When MgPbSSe (space group R3m) ((11-20)-plane biaxial strain: -1.6%) is calculated with DFT (PBE) (remark: without LO-TO splitting), the maximum zone-center phonon frequency (no LO-TO splitting) is 234 cm-1.